First-principles data

Q: What does CHGNet 0.3.0 (machine-learned potential) give for PrNi$_5$ (P6/mmm) (biaxial ε$_∥$ = +2.4%, (0001) plane)?
A: The energy relative to the unstrained structure is 8.782 meV atom⁻¹ and the direction-averaged in-plane stress σ$_{ip}$ (positive for tension) is 3.874 GPa.

Q: What does HSE06 hybrid DFT give for RbCrTeO$_6$ (P312) (P = 5 GPa)?
A: The calculated energy band gap is 2.51 eV.

Task: estimate the DFT-LDA result for SiO2 (P6222) (+1.6% uniaxial strain along [0001], other dimensions held) (remark: doubtful).
Answer: hole effective mass (harmonic mean over directions) 2.532 m₀

Task: estimate the MACE-MPA-0 (machine-learned potential) result for FeGe$_2$SeTe$_2$ (C2/m).
Answer: formation enthalpy 0.00 eV atom⁻¹

Q: What does DFT (PBEsol) give for CrMn$_2$Cu (Fm$\bar{3}$m) (remark: doubtful)?
A: The formation enthalpy is 0.17 eV atom⁻¹.

Task: estimate the LAK result for B2 ruthenium aluminide (Pm$\bar{3}$m).
Answer: density of states N(E) averaged over approximately E$_F$ ± 0.2 eV 0.766 states/eV per atom and mean carrier speed at the Fermi energy 5.760 10⁵ m/s

Task: estimate the DFT-LDA result for Ti$_4$Ru$_2$NiAl$_9$ (P4mm) (uniaxial strain ε = +2% along [001]).
Answer: calculated energy band gap 0.00 eV

Q: What does GFN1-xTB (tight binding) give for Sn$_3$Ge$_7$Si$_2$ (Cm) (biaxial ε$_∥$ = +1%, (010) plane)?
A: The energy relative to the unstrained structure is 1.797 meV atom⁻¹ and the direction-averaged in-plane stress σ$_{ip}$ (positive for tension) is 1.007 GPa.